DFT results

Crystal & Symmetry & Functional & Result \\
\hline
MgS2 & #205 & PBEsol, quasi-harmonic to first order & mean linear thermal expansion at 300 K by PBEsol 11.3 10⁻⁶/K; mean linear thermal expansion from 300 to 1000 K by PBEsol 12.5 10⁻⁶/K; mean Grüneisen parameter at 300 K by PBEsol 1.11; thermal pressure coefficient at 300 K by PBEsol 2.17 MPa/K \\
PdPS & #14 & r2SCAN & magnetic moment 0.00 μB/atom \\
MgCu2-type BaRh2 & - & r²SCAN+rVV10 & largest atomic moment 0.28 μB; magnetisation 0.10 T; size of the spin polarisation at Fermi level 34 %; lead of parallel spins over the best other order 9 meV per magnetic atom \\
Na3ZrSbO6 & #167 & r2SCAN & volume 13.4 Å³/atom \\
Cs2AgPdI5 & #25 & r²SCAN+rVV10 & hole mass in the heaviest direction 2.01 mₑ; holes' distance to the next band at their edge 0.22 eV; electrons' least distance to the next band, among the states near their edge 3.29 eV; holes' least distance to the next band, among the states near their edge 0.10 eV; greatest mass of either carrier in any direction 2.01 mₑ; greater of the two carriers' density-of-states masses 2.72 mₑ \\
Sc2TcAl & #225 & PBEsol & logarithmic mean energy of the phonons that couple 18.0 meV; product of λ and the phonons' mean square energy 165 meV² \\
zinc-blende ZnTe & - & r²SCAN+rVV10 & magnetic moment 0.00 μB/atom \\
VOBr & Pmmn & r²SCAN+rVV10 & hole mass in the heaviest direction 33.38 mₑ; holes' distance to the next band at their edge 0.24 eV; electrons' least distance to the next band, among the states near their edge 0.03 eV; holes' least distance to the next band, among the states near their edge 0.00 eV \\